First-principles data

ωB97M-V/SMD//B3LYP-D4 with no outer waters and a literature proton hydration energy predicts that the aqueous equilibrium [Ga(H2PO4)(H2O)5]²⁺ ⇌ [Ga(H2PO4)(OH)(H2O)4]⁺ + H⁺ (ligand, in any protonation state: phosphate) (remark: this method missed its lab check; the method's mean absolute error on like measurements is 4.1 log units) has a −log₁₀ Ka (T = 25 °C) of -2.1 and a ΔrG⦵(25 °C) of -12.2 kJ/mol.
ωB97M-V/SMD//B3LYP-D4 with no outer waters and a literature proton hydration energy gives the aqueous equilibrium [Bi(C2H3N3)(H2O)7]³⁺ ⇌ [Bi(C2H3N3)(OH)(H2O)4]²⁺ + 2 H2O + H⁺ (ligand, in any protonation state: 1,2,4-triazole) (remark: this method missed its lab check; the method's mean absolute error on like measurements is 4.1 log units) a −log₁₀ Ka (T = 25 °C) of -3.2 and a ΔrG⦵(25 °C) of -18.0 kJ/mol.
PBE0-D3(BJ)/SMD//B3LYP-D4 with 12 explicit outer waters predicts that the dissociation of protonated C6H9NO6 in water (C6H10NO6⁺ ⇌ C6H9NO6 + H⁺) (ligand, in any protonation state: nitrilotriacetate) (remark: the method's mean absolute error on like measurements is 1.6 log units; a structure keeps a stray imaginary mode) has a −log₁₀ Ka (T = 25 °C) of -0.1.
r²SCAN-D4/SMD//B3LYP-D4 with 12 explicit outer waters predicts that the dissociation of [Fe(C3H3O4)(H2O)5]²⁺ into [Fe(C3H2O4)(H2O)4]⁺, H2O and H⁺ in water (ligand, in any protonation state: malonate) (remark: the same calculation in ωB97M-V/SMD missed its lab check; the method's mean absolute error on like measurements is 2.6 log units) has a −log₁₀ Ka (T = 25 °C) of -4.0.
ωB97M-V/SMD//B3LYP-D4 with 12 explicit outer waters predicts that the dissociation of protonated C7H5NO4 in water (C7H6NO4⁺ ⇌ C7H5NO4 + H⁺) (ligand, in any protonation state: dipicolinate) (remark: the method's mean absolute error on like measurements is 1.1 log units) has a −log₁₀ Ka (T = 25 °C) of -0.2 and a ΔrG⦵(25 °C) of -1.1 kJ/mol.
r²SCAN-D4/SMD//B3LYP-D4 with 12 explicit outer waters predicts that the aqueous equilibrium [Cu(C6H5O7)(H2O)3]⁻ ⇌ [Cu(C6H5O7)(OH)(H2O)]²⁻ + H2O + H⁺ (ligand, in any protonation state: citrate) (remark: the same calculation in ωB97M-V/SMD missed its lab check; the method's mean absolute error on like measurements is 2.6 log units) has a −log₁₀ Ka (T = 25 °C) of 8.4.
ωB97M-V/SMD//B3LYP-D4 with no outer waters and a literature proton hydration energy predicts that [Cu(H2O)4]⁺(aq) ⇌ [Cu(OH)(H2O)](aq) + 2 H2O + H⁺(aq) (remark: this method missed its lab check; the method's mean absolute error on like measurements is 4.1 log units) has a −log₁₀ Ka (T = 25 °C) of 5.5 and a ΔrG⦵(25 °C) of 31.3 kJ/mol.
ωB97M-V/SMD//B3LYP-D4 with 12 explicit outer waters gives the dissociation of [Ru(C2H7O7P2)(H2O)5]²⁺ into [Ru(C2H6O7P2)(H2O)4]⁺, H2O and H⁺ in water (ligand, in any protonation state: 1-hydroxyethane-1,1-diphosphonate) (remark: this method missed its lab check; the method's mean absolute error on like measurements is 1.6 log units) a −log₁₀ Ka (T = 25 °C) of -1.3 and a ΔrG⦵(25 °C) of -7.2 kJ/mol.
ωB97M-V/SMD//B3LYP-D4 with no outer waters and a literature proton hydration energy gives the aqueous equilibrium [CrO2Cl(OH)] ⇌ [CrO3Cl]⁻ + H⁺ (remark: this method missed its lab check; the method's mean absolute error on like measurements is 4.1 log units) a −log₁₀ Ka (T = 25 °C) of -9.8 and a ΔrG⦵(25 °C) of -56.1 kJ/mol.
ωB97M-V/SMD//B3LYP-D4 with no outer waters and a literature proton hydration energy gives the deprotonation of [YF(H2O)7]²⁺ in water to give [YF(OH)(H2O)6]⁺ and H⁺ (remark: this method missed its lab check; the method's mean absolute error on like measurements is 4.1 log units) a −log₁₀ Ka (T = 25 °C) of 9.0 and a ΔrG⦵(25 °C) of 51.2 kJ/mol.
PBE0-D3(BJ)/SMD//B3LYP-D4 with 12 explicit outer waters gives the deprotonation of [Si(C2H3O2)2(OH)2(H2O)] to [Si(C2H3O2)2(OH)3]⁻ and H⁺ in aqueous solution (ligand, in any protonation state: acetate) (remark: the same calculation in ωB97M-V/SMD missed its lab check; the method's mean absolute error on like measurements is 2.2 log units) a −log₁₀ Ka (T = 25 °C) of -3.3.
LC-ωPBE-D3(BJ)/SMD//B3LYP-D4 with no outer waters and a literature proton hydration energy predicts that the dissociation NH2OH ⇌ NH2O⁻ + H⁺ in water (ligand, in any protonation state: hydroxylamine) (remark: the same calculation in ωB97M-V/SMD missed its lab check; the method's mean absolute error on like measurements is 3.8 log units) has a −log₁₀ Ka (T = 25 °C) of 27.2.
LC-ωPBE-D3(BJ)/SMD//B3LYP-D4 with no outer waters and a literature proton hydration energy gives the aqueous equilibrium [LaF5]²⁻ + H2O ⇌ [LaF5(OH)]³⁻ + H⁺ (remark: the same calculation in ωB97M-V/SMD missed its lab check; the method's mean absolute error on like measurements is 4.1 log units) a −log₁₀ Ka (T = 25 °C) of 23.0.
ωB97M-V/SMD//B3LYP-D4 with 12 explicit outer waters gives the deprotonation of [Fe(C6H5N3)(H2O)5]²⁺ in water to give [Fe(C6H4N3)(H2O)5]⁺ and H⁺ (ligand, in any protonation state: benzotriazole) (remark: this method missed its lab check; the method's mean absolute error on like measurements is 1.6 log units) a −log₁₀ Ka (T = 25 °C) of 5.1 and a ΔrG⦵(25 °C) of 29.3 kJ/mol.
PBE0-D3(BJ)/SMD//B3LYP-D4 with no outer waters and a literature proton hydration energy predicts that the aqueous equilibrium [CoF3(H2O)2]⁻ ⇌ [CoF3(OH)]²⁻ + H2O + H⁺ (remark: the same calculation in ωB97M-V/SMD missed its lab check; the method's mean absolute error on like measurements is 4.1 log units) has a −log₁₀ Ka (T = 25 °C) of 12.4.
LC-ωPBE-D3(BJ)/SMD//B3LYP-D4 with no outer waters and a literature proton hydration energy predicts that the aqueous equilibrium [V(OH)2(H2O)4]⁺ ⇌ [V(OH)3(H2O)3] + H⁺ (remark: the same calculation in ωB97M-V/SMD missed its lab check; the method's mean absolute error on like measurements is 4.1 log units) has a −log₁₀ Ka (T = 25 °C) of 9.6.
PBE0-D3(BJ)/SMD//B3LYP-D4 with 12 explicit outer waters predicts that the reaction [Si(C6H5O2)2(OH)2](aq) ⇌ [Si(C6H4O2)2(OH)]⁻(aq) + H2O + H⁺(aq) (ligand, in any protonation state: catecholate) (remark: the same calculation in ωB97M-V/SMD missed its lab check; the method's mean absolute error on like measurements is 2.2 log units) has a −log₁₀ Ka (T = 25 °C) of -2.9.
ωB97M-V/SMD//B3LYP-D4 with 12 explicit outer waters gives the aqueous equilibrium [Ge(C2H4NO2)(OH)3(H2O)] ⇌ [Ge(C2H4NO2)(OH)4]⁻ + H⁺ (ligand, in any protonation state: glycinate) (remark: this method missed its lab check; the method's mean absolute error on like measurements is 1.6 log units) a −log₁₀ Ka (T = 25 °C) of 4.0 and a ΔrG⦵(25 °C) of 22.7 kJ/mol.
LC-ωPBE-D3(BJ)/SMD//B3LYP-D4 with no outer waters and a literature proton hydration energy predicts that the dissociation C7H6O2 ⇌ C7H5O2⁻ + H⁺ in water (ligand, in any protonation state: benzoate) (remark: the same calculation in ωB97M-V/SMD missed its lab check; the method's mean absolute error on like measurements is 3.8 log units) has a −log₁₀ Ka (T = 25 °C) of 7.8.
r²SCAN-D4/SMD//B3LYP-D4 with 12 explicit outer waters gives [Ce(C2O4)(H2O)6]⁺ = [Ce(C2O4)(OH)(H2O)4] + H2O + H⁺ (aqueous) (ligand, in any protonation state: oxalate) (remark: the same calculation in ωB97M-V/SMD missed its lab check; the method's mean absolute error on like measurements is 2.6 log units; Ce's f orbital was held fixed, which can move it by several kJ/mol) a −log₁₀ Ka (T = 25 °C) of 5.1.
LC-ωPBE-D3(BJ)/SMD//B3LYP-D4 with no outer waters and a literature proton hydration energy predicts that the dissociation H3PO2 ⇌ H2PO2⁻ + H⁺ in water (ligand, in any protonation state: hypophosphite) (remark: the same calculation in ωB97M-V/SMD missed its lab check; the method's mean absolute error on like measurements is 3.8 log units) has a −log₁₀ Ka (T = 25 °C) of 4.2.
PBE0-D3(BJ)/SMD//B3LYP-D4 with 12 explicit outer waters predicts that the deprotonation of [Ge(OH)2(H2O)] to [Ge(OH)3]⁻ and H⁺ in aqueous solution (remark: the same calculation in ωB97M-V/SMD missed its lab check; the method's mean absolute error on like measurements is 2.2 log units) has a −log₁₀ Ka (T = 25 °C) of 6.3.
r²SCAN-D4/SMD//B3LYP-D4 with 12 explicit outer waters gives the aqueous equilibrium [WO(OH)4(H2O)]⁻ ⇌ [WO(OH)5]²⁻ + H⁺ (remark: the same calculation in ωB97M-V/SMD missed its lab check; the method's mean absolute error on like measurements is 2.6 log units) a −log₁₀ Ka (T = 25 °C) of 9.4.
PBE0-D3(BJ)/SMD//B3LYP-D4 with no outer waters and a literature proton hydration energy predicts that the deprotonation of [Fe(C3H4N2)(H2O)5]²⁺ in water to give [Fe(C3H4N2)(OH)(H2O)4]⁺ and H⁺ (ligand, in any protonation state: pyrazole) (remark: the same calculation in ωB97M-V/SMD missed its lab check; the method's mean absolute error on like measurements is 4.1 log units) has a −log₁₀ Ka (T = 25 °C) of 8.9.
r²SCAN-D4/SMD//B3LYP-D4 with no outer waters and a literature proton hydration energy gives [VO(C6H5O2)(OH)(H2O)2]⁺ = [VO(C6H5O2)(OH)2] + H2O + H⁺ (aqueous) (ligand, in any protonation state: catecholate) (remark: the same calculation in ωB97M-V/SMD missed its lab check; the method's mean absolute error on like measurements is 4.0 log units) a −log₁₀ Ka (T = 25 °C) of -5.1.
LC-ωPBE-D3(BJ)/SMD//B3LYP-D4 with no outer waters and a literature proton hydration energy gives the aqueous deprotonation step [VO(O2)(OH)2]⁻ → [VO2(O2)(OH)]²⁻ + H⁺ (ligand, in any protonation state: peroxide) (remark: the same calculation in ωB97M-V/SMD missed its lab check; the method's mean absolute error on like measurements is 4.1 log units) a −log₁₀ Ka (T = 25 °C) of 12.9.
ωB97M-V/SMD//B3LYP-D4 with 12 explicit outer waters predicts that the deprotonation of [Cu(OH)(H2O)] to [Cu(OH)2]⁻ and H⁺ in aqueous solution (remark: this method missed its lab check; the method's mean absolute error on like measurements is 1.6 log units) has a −log₁₀ Ka (T = 25 °C) of 10.5 and a ΔrG⦵(25 °C) of 60.0 kJ/mol.
r²SCAN-D4/SMD//B3LYP-D4 with no outer waters and a literature proton hydration energy gives the reaction [CdCl2(H2O)4](aq) ⇌ [CdCl2(OH)(H2O)2]⁻(aq) + H2O + H⁺(aq) (remark: the same calculation in ωB97M-V/SMD missed its lab check; the method's mean absolute error on like measurements is 4.0 log units) a −log₁₀ Ka (T = 25 °C) of 11.4.
r²SCAN-D4/SMD//B3LYP-D4 with 12 explicit outer waters gives the deprotonation of [Ce(HO2)(H2O)6]²⁺ in water to give [Ce(HO2)(OH)(H2O)5]⁺ and H⁺ (ligand, in any protonation state: peroxide) (remark: the same calculation in ωB97M-V/SMD missed its lab check; the method's mean absolute error on like measurements is 2.6 log units; Ce's f orbital was held fixed, which can move it by several kJ/mol) a −log₁₀ Ka (T = 25 °C) of 5.8.
r²SCAN-D4/SMD//B3LYP-D4 with 12 explicit outer waters predicts that the dissociation of [Co(HSO4)(H2O)5]⁺ into [Co(SO4)(H2O)5] and H⁺ in aqueous solution (ligand, in any protonation state: sulfate) (remark: the same calculation in ωB97M-V/SMD missed its lab check; the method's mean absolute error on like measurements is 2.6 log units) has a −log₁₀ Ka (T = 25 °C) of -3.3.
ωB97M-V/SMD//B3LYP-D4 with no outer waters and a literature proton hydration energy predicts that the deprotonation of [TiO(H3PO4)(H2O)4]²⁺ in water to give [TiO(H2PO4)(H2O)4]⁺ and H⁺ (ligand, in any protonation state: phosphate) (remark: this method missed its lab check; the method's mean absolute error on like measurements is 4.1 log units) has a −log₁₀ Ka (T = 25 °C) of -7.9 and a ΔrG⦵(25 °C) of -45.3 kJ/mol.
LC-ωPBE-D3(BJ)/SMD//B3LYP-D4 with no outer waters and a literature proton hydration energy predicts that the dissociation of [Co(C2H8N2)(H2O)4]²⁺ into [Co(C2H8N2)(OH)(H2O)2]⁺, H2O and H⁺ in water (ligand, in any protonation state: ethylenediamine) (remark: the same calculation in ωB97M-V/SMD missed its lab check; the method's mean absolute error on like measurements is 4.1 log units) has a −log₁₀ Ka (T = 25 °C) of 11.6.